Computed values

ZnIn₂S₄ [No. 39]
functional: DFT (r2SCAN)
energy per atom referenced to the I-4 atomic arrangement: 11.85 meV/atom

ordered Ba₀.₅Sr₀.₅Zr₀.₅Ti₀.₅O₃ [No. 84]
functional: DFT (PBEsol)
energy per atom referenced to the I-4 atomic arrangement: -0.256 meV/atom

ordered AgIn₀.₅Ga₀.₅Te₂ [No. 42]
functional: PET-OMat-S (machine-learned potential)
energy per atom referenced to the I-4 atomic arrangement: 11.94 meV/atom

ordered CdSn₀.₅Ge₀.₅As₂ [No. 42]
functional: DFT-LDA
energy per atom referenced to the I-4 atomic arrangement: 40.36 meV/atom